Calculated properties

MnRhPtSn (space group F-43m) by r²SCAN-L -> calculated band gap 0.00 eV
Sc<sub>4</sub>S<sub>4</sub>TeSe (space group C2/m) by LDA (remark: doubtful: it includes the strain energy of another functional's geometry) -> formation energy -1.84 eV/atom